Calculated properties

compound, case, functional, result
[B(C2H3O2)(OH)3]⁻(aq), "tetrahedral, singlet, ligand bound by 1 carboxyl O; ligand, in any protonation state: acetate", ωB97M-V/SMD//B3LYP-D4 with no outer waters, IAO-derived charge on the boron atom 0.90 e; intrinsic atomic orbital charge on the acetate ligand -0.56 e; average OH ligand charge (IAO) -0.45 e; most positive H atomic charge (IAO) 0.390 e
[B(C3H2O4)(OH)2]⁻(aq), "tetrahedral, singlet, ligand bound by 2 carboxyl O; ligand, in any protonation state: malonate", ωB97M-V/SMD//B3LYP-D4 with no outer waters, IAO-derived charge on the boron atom 0.91 e; intrinsic atomic orbital charge on the malonate ligand -1.09 e; average OH ligand charge (IAO) -0.41 e; most positive H atomic charge (IAO) 0.400 e